Simulation summary

1. In2GaAl3N6 (Cm), +3% shear strain between [100] and [010]: PBE+D3 electron effective mass 0.21 m_e
2. Ag₂O₂Pb (C2/c, monoclinic), uniaxial strain ∥ [100]: -1%: DFT (PBE) electron effective mass 0.57 m_e
3. Al₄CdO₈Zn (F4̄3m, cubic): DFT (PBEsol) electron effective mass 0.32 m_e
4. LaScO3 (P3m1): DFT (LDA) electron effective mass 1.01 m_e
5. O₈Sn₃Zn₂ (P6₃mc, hexagonal), -3% equibiaxial strain in (0001): DFT (PBEsol) electron effective mass 0.23 m_e
6. MgO₂Pb (P4/nmm, tetragonal): DFT (r2SCAN) electron effective mass 0.42 m_e
7. Ga₄SSeTe₂ (P3m1, trigonal): DFT (LDA) (remark: doubtful: the gap is so narrow that the bands may be inverted) electron effective mass 0.12 m_e
8. β-N₄Si₃ (P6₃/m, hexagonal): PBE+D3 electron effective mass 0.50 m_e [expt.: N4Si3 (amorphous): electron mass 0.5 m_e (film, approximate value)]
9. B₂PSb (R3m, rhombohedral): BLYP electron effective mass 0.32 m_e
10. ordered Hg₀.₂₅Zn₀.₇₅S (P3m1, trigonal): DFT (r2SCAN) electron effective mass 0.17 m_e
11. ordered Sn₀.₇₅Si₀.₂₅O₂ (R3̄, rhombohedral): LAK electron effective mass 0.22 m_e
12. ordered MoS₀.₂₅Se₁.₇₅ (Pm, monoclinic), uniaxial strain ∥ [100]: -2.4%: PBE+D3(BJ) (remark: doubtful) electron effective mass 0.49 m_e